With transition-state theory on optB88-vdW//r2SCAN+rVV10, we obtain for the reaction Ru(chd)(CO)2* + H2 → Ru(chd)(CO)2(H2) (which leaves the surface) on amorphous Al2O3 with 7.2 OH/nm² after Ru(chd)(CO)3 → Ru(chd)(CO)2* + CO (in-plane cell area 1.11 nm², pressure of the gas 10 Pa) (remark: not checked against measurements; one patch of a glass that a learned potential made; the saddle may be that of another motion; the slab has a lower form) a log10 of the net turnover frequency in s⁻¹ at 150 °C, neglecting competing reactions of -4.1, a log10 of the net turnover frequency in s⁻¹ at 250 °C, neglecting competing reactions of -2.0, a log10 of the net turnover frequency in s⁻¹ at 350 °C, neglecting competing reactions of -0.9 and a log10 of the net turnover frequency in s⁻¹ at 450 °C, neglecting competing reactions of -0.1.
Calculations on HfCl4 adsorbed on a full inhibitor layer of trimethoxy(propyl)silane (bound by Si(nPr)(OMe)3 + H* → SiC5H13O2* + CH4O; 2.0 per nm²) on amorphous WO3 with 4.1 OH per nm² (a model of tungsten's native oxide) (1.46 nm² cell) with transition-state theory on rev-vdW-DF2//r2SCAN+rVV10 (remark: not checked against measurements; one patch of a glass that a learned potential made; with estimated vibrations) yield an activation energy for molecular desorption from the Arrhenius equation at 250 °C of 0.63 eV, a log10 of the first-order rate constant for molecular desorption in s⁻¹ at 150 °C of 10.0, a log10 of the first-order rate constant for molecular desorption in s⁻¹ at 250 °C of 11.5 and a log10 of the first-order rate constant for molecular desorption in s⁻¹ at 350 °C of 12.5.
With transition-state theory on HSE06-D3(BJ)//r2SCAN+rVV10, we obtain for tricarbonyl(trimethylenemethane)ruthenium adsorbed on a full inhibitor layer of octylphosphonic acid (bound by OctPO3H2 + OH* → PC8H18O3* + H2O; 4.1 per nm²) on amorphous SiO2 with 4.1 OH/nm² (simulation cell cross-section 1.45 nm²) (remark: not checked against measurements; one patch of a glass that a learned potential made; the slab has a lower form; with estimated vibrations) a log10 of the first-order rate constant for molecular desorption in s⁻¹ at 150 °C of 12.3.
With transition-state theory on rev-vdW-DF2//r2SCAN+rVV10, we obtain for the reaction HfCl4 → HfCl3* + Cl* at a full inhibitor layer of octylphosphonic acid (bound by OctPO3H2 → PC8H18O3* + ½ H2; 5.7 per nm²) on Ru (0001), bare (in-plane cell area 1.57 nm², pressure of the gas 10 Pa) (remark: not checked against measurements; from a constrained structure, not a true saddle; includes a rearrangement of the surface; the final products' energy is unknown; with estimated vibrations) a log10 of the net turnover frequency in s⁻¹ at 150 °C, neglecting competing reactions of -41.5, a log10 of the net turnover frequency in s⁻¹ at 250 °C, neglecting competing reactions of -33.7 and a log10 of the net turnover frequency in s⁻¹ at 350 °C, neglecting competing reactions of -28.4.
Calculations on bis(cyclopentadienyl)dimethylhafnium adsorbed on a full inhibitor layer of 3-hexyne (bound by hexyne → C6H9* + ½ H2; 2.7 per nm²), less one molecule per cell, on bare Cu(111) (1.48 nm² cell) with transition-state theory on optB88-vdW//r2SCAN+rVV10 (remark: not checked against measurements; with estimated vibrations) yield an activation energy for molecular desorption from the Arrhenius equation at 250 °C of 1.04 eV, a log10 of the first-order rate constant for molecular desorption in s⁻¹ at 150 °C of 5.3, a log10 of the first-order rate constant for molecular desorption in s⁻¹ at 250 °C of 7.7 and a log10 of the first-order rate constant for molecular desorption in s⁻¹ at 350 °C of 9.3.
Calculations on Hf(NO3)4 adsorbed on a full inhibitor layer of acetic acid (bound by AcOH + OH* → C2H3O2* + H2O; 6.7 per nm²), less one molecule per cell, on amorphous HfO2 with 6.7 OH per nm² (1.19 nm² cell) with ωB97M-V//r2SCAN+rVV10 (remark: not checked against measurements; includes a rearrangement of the surface; one patch of a glass that a learned potential made) yield a molecular adsorption energy, E(surface + molecule) − E(surface) − E(molecule) of -1.70 eV.
Calculations on tris(dimethylamino)silane adsorbed on a full inhibitor layer of aniline (bound by aniline → C6H6N* + ½ H2; 2.7 per nm²) on W (110), bare (simulation cell cross-section 1.48 nm²) with transition-state theory on r2SCAN+rVV10 (remark: not checked against measurements; with estimated vibrations) yield an activation energy for molecular desorption from the Arrhenius equation at 250 °C of 0.73 eV, a log10 of the desorption prefactor of the molecularly adsorbed species in s⁻¹ at 250 °C of 18.3, a log10 of the first-order rate constant for molecular desorption in s⁻¹ at 150 °C of 9.6, a log10 of the first-order rate constant for molecular desorption in s⁻¹ at 250 °C of 11.3 and a log10 of the first-order rate constant for molecular desorption in s⁻¹ at 350 °C of 12.4.
With r2SCAN+rVV10, we obtain for the reaction Mo(NMe2)3* + H2 → MoH(NMe2)2* + HNMe2 on β-Si3N4(0001) with 6.0 OH and 6.0 NH per nm², carrying the product of O-H* + Mo(NMe2)4 → O-Mo(NMe2)3* + HNMe2 (1.50 nm² cell) (remark: not checked against measurements; a bond of the adsorbed molecule is much longer than in the gas; the precursor's own reaction is doubtful; the slab has a lower form) an activation energy from the adsorbed state of 1.09 eV.